Computed values

a-InGaZnO4, O atom (neighbours Ga at 1.88 Å (which has 4 O), Ga at 2.01 Å (5 O), Zn at 2.08 Å (5 O), In at 2.19 Å (6 O)), undefected host, quenched structure no. 6, broadening width 1 eV, energies corrected to reproduce the experimental peak in ZnO
functional: r2SCAN with half a core hole
remark: not checked against measurements; a learned potential made the glass
peak cross-section of the O K-edge absorption (1st of 3 peaks): 1.17 Mb
peak cross-section of the O K-edge absorption (2nd of 3 peaks): 0.81 Mb
peak cross-section of the O K-edge absorption (3rd of 3 peaks): 0.71 Mb